## Si₆As₅P, 2D sheet
PBE+D3(BJ) results
remark: doubtful: it includes the strain energy of another functional's geometry
energy of mixing from SiP and SiAs as such sheets: 2.963 meV/atom

## Si₂AsP, 2D sheet
LDA results
energy of mixing from SiP and SiAs as such sheets: 3.377 meV/atom

## Si₃As₂P, 2D sheet
r2SCAN+D3(BJ) results
remark: doubtful: it includes the strain energy of another functional's geometry
energy of mixing from SiP and SiAs as such sheets: 5.807 meV/atom